Calculated properties

When the 14 O atoms (those within 4 Å of the defect) at an O vacancy (charge 0; the missing O was bonded to 2 In, 1 Ga and 1 Zn; nearest metals In at 1.7 Å, Ga at 1.8 Å, Zn at 2.2 Å, In at 2.4 Å and In at 3.4 Å) in amorphous mixed oxide of indium, gallium and zinc in the atomic proportions 3:2:1 is calculated with DFT-r2SCAN (remark: not checked against measurements; a learned potential made the glass), the mean initial-state chemical shift in O 1s binding energy with respect to the same sites in the defect-free host is 0.10 eV. When an O atom (bonded to 3 Ga; 2.92 Å from the defect) at an O vacancy (charge 0; the missing O was bonded to 1 In and 2 Ga; nearest metals Ga at 1.6 Å, Ga at 2.1 Å, In at 2.2 Å, Ga at 3.0 Å and Ga at 3.3 Å) in amorphous InGaO_x (In/Ga = 1/5) is calculated with DFT-r2SCAN (remark: such values missed their lab check; a learned potential made the glass), the ¹⁷O NMR quadrupolar coupling parameter C_Q is 4.80 MHz and the asymmetry parameter of the nuclear quadrupole interaction is 0.34. We ran DFT-HSE06 on vanadium (V, which isn't a vacancy) on B's site in BN (F-43m) (remark: less sure for a partly filled d or f shell; the host's gap may be too narrow; this method missed its lab check) and found that its (0/+) defect level above the top of the valence band is 1.91 eV, its (0/+) defect level below the bottom of the conduction band is 3.88 eV, its (-/0) defect level above the top of the valence band is 5.45 eV and its (-/0) defect level below the bottom of the conduction band is 0.34 eV. When the Al(Hf)–Ta(Hf) complex in monoclinic hafnium oxide (charge +1, spin 1/2, about C1 symmetry, nucleus: Ta with 7 O at 1.95 to 2.24 Å, part of the defect, 4.04 Å from the atom with the most spin) is calculated with DFT-HSE06 (remark: a lower, rearranged state exists), the net spin within the atom's Voronoi cell is 0.000 electrons. We ran r2SCAN ΔSCF on r2SCAN+rVV10 geometries on an N atom (bonded to 2 C and Zr) of intact adsorbed ZrCp(NMe2)3 on pristine W(110) (0.88 nm⁻² coverage) (remark: its lab check passed, but had no case like this; partly dissociated, with a bond stretched by over 18%; the hole is probably overscreened in this small cell; a charge-transfer final state, so the main line may lie higher) and found that its N 1s binding energy (referenced to the Fermi level, calibrated to one measured line) is 398.01 eV. We ran HSE06 ΔSCF on r2SCAN+rVV10 geometries on an Al atom (in C4H10AlO; bonded to O and C, and to Si of the surface) of the adsorbed product of the step Si-H* + AlMe2(OiPr) → Si-AlMe(OiPr)* + CH4 on Si0.5Ge0.5(100)-(2×1), with one H on each dimer atom (coverage 0.82 per nm²) (remark: not checked against measurements; one random arrangement of the alloy; the product may have lower forms) and found that its EB(Al 2p3/2) − EB(Al 2p3/2 of gaseous AlMe2(OiPr), site bonded to O and 2 C) is -1.32 eV. When an O atom (bonded to 1 In, 1 Ga and 2 Zn; to 1 Ga and 2 Zn without the defect; 3.92 Å from the defect) at interstitial H (charge -1; as H on metal; nearest metals Zn at 1.7 Å, Zn at 1.8 Å, Zn at 1.9 Å, Zn at 2.4 Å and Ga at 3.1 Å) in amorphous mixed oxide of indium, gallium and zinc in the atomic proportions 1:3:6 is calculated with DFT-r2SCAN (remark: not checked against measurements; a learned potential made the glass; usually not the lowest form at this charge; includes a lasting rearrangement of the glass; without the cell's charged background, about 0.2 eV higher per unit of positive charge; with the core hole its sign may differ), the O 1s binding energy shift in the initial-state approximation, relative to the O mean in the pristine film is -0.48 eV and the ΔEB(O 1s, initial state) with respect to the same site in the defect-free cell is -0.23 eV. We ran DFT-PBEsol on a single Ru adatom on 1.5% biaxially tensile-strained Au(111) (remark: the same calculation in r2SCAN+rVV10 missed its lab check on metal adatoms) and found that its adatom adsorption energy E_ads (gas-phase atom as zero, negative if bound) is -3.829 eV. We ran HSE06 on r2SCAN geometries on an O atom (bonded to 3 Zn; 3.06 Å from the defect) at an O vacancy holding one H (charge -1; as H on metal; the missing O was bonded to 1 Ga and 3 Zn; nearest metals Zn at 1.3 Å, Ga at 1.7 Å, Zn at 2.0 Å, Zn at 2.1 Å and Zn at 3.2 Å) in amorphous GaZnO_x (Ga/Zn = 1/2) (remark: such values missed their lab check; a learned potential made the glass; it may ionize in a larger cell; metals trap two of the electrons, and in HSE06 such forms are almost never as stable as charge +1) and found that its ¹⁷O NMR quadrupolar coupling parameter C_Q is 3.50 MHz. We ran r2SCAN+rVV10 on the band of the Ga-O stretch of OH bonded to Ga (one mode per cell) at the reacting site after the step O-MoO2Cl* + H2O → O-MoO2(OH)* + HCl (earlier: MoO2Cl2 binds at O-H and loses Cl as HCl) on amorphous InGaZnO4 slab bearing 6.9 OH per square nanometer of surface (A_cell = 1.2 nm²) (remark: one small patch, and a learned potential made the glass; the product may have lower forms) and found that its average bond length for the stretching mode is 1.863 angstrom and its longitudinal Cartesian force constant between the bonded atoms is 12.7 eV/Å². We ran ωB97M-V/SMD//B3LYP-D4 on H3PO4-mediated Si–N bond scission in the SiCN model cluster SiF3-NHCH3 in water (3 extra explicit H2O, [etchant] = 1 M, associative pathway) (remark: this method missed its lab check; the change with temperature is unreliable; ωB97M-V's Si-N barriers are far below those from measured etch rates) and found that its Gibbs free energy barrier at 80 °C (largest rise from the reactants or any preceding minimum) is 63.0 kJ/mol, its decadic logarithm of the Eyring–Polanyi rate per bond in s⁻¹ at 80 °C with etchant at 1 mol dm⁻³ is 3.6, its Gibbs free energy barrier at 160 °C (largest rise from the reactants or any preceding minimum) is 61.1 kJ/mol and its decadic logarithm of the Eyring–Polanyi rate per bond in s⁻¹ at 160 °C with etchant at 1 mol dm⁻³ is 5.6. We ran rev-vdW-DF2 on the Al(CH3)2Cl* → Al(CH3)2* + Cl* step on Al-terminated Al3Ta(110) at a CH3O precoverage of 8.6 nm⁻² (lateral cell area: 1.4 nm²) (remark: this method missed its lab check on clean surfaces' barriers; the layer has a lower arrangement that the search missed; the saddle has no imaginary mode on a rigid slab; the surface itself rearranges; the layer rearranges into a higher form than its reference, and a lower one may exist) and found that its energy of the activated complex relative to the reactant in the gas phase is 1.56 eV. When the point defect Rh(Ti) in rhombohedral barium titanate is calculated with DFT-HSE06 (remark: this charge state isn't settled), the nearest-neighbour Rh–O distance, charge state +5 is 1.81 angstrom and the magnitude of the Rh displacement from its lattice site for defect charge +5 is 0.08 angstrom. When the point defect Si(i) in luzonite Ga0.75Al0.25As (ordered phase of the alloy) is calculated with G0W0 from r2SCAN + r2SCAN relaxation energies (remark: a charge may not be stable; a lower state may be missing; the guest may have taken a host atom's site; an unsure finite-size correction; not converged with the cell's size; not checked against measurements), the (2+/4+) defect level above the top of the valence band is 0.07 eV. When the etch step (*O)2SiF2 + HF(g) + H2O(g) → (*O)SiF3 + *OH + H2O(g) (HF breaking the Si-O back bond, with H2O as the proton's relay; once the site has reacted with 1 HF) on amorphous SiO2 with a surface concentration of 1.4 free –OH sites/nm² (site: Si, initial bonds: F 1.58 Å, F 1.58 Å, O 1.59 Å, O 1.60 Å, bond broken: 1.60 Å, cell area: 1.45 nm²) is calculated with HSE06-D3(BJ)//r2SCAN+rVV10 (remark: r2SCAN+rVV10 missed its lab check on barriers; a higher saddle may lie on the way; one patch of a glass that a learned potential made; one site of one small amorphous model; the saddle covers only a later part of the step; the saddle covers only part of the step; the saddle may be that of another motion; the surface is metastable, as it has a lower form), the activation energy of the reverse reaction starting from the adsorbed products is 0.79 eV. When the vapor-phase protolysis CuI + (CH3)3CNH2 -> Cu((CH3)3CNH) + HI is calculated with CCSD(T)//ωB97X-D3(BJ) (remark: the same calculation in ωB97M-V missed its lab check on transition metals' reaction enthalpies), the ΔrH(298 K) is 167.2 kJ/mol.